DFT results

## Na3OsH7 (P42/mnm)
r²SCAN results
calculated least direct gap with spin-orbit coupling: 2.92 eV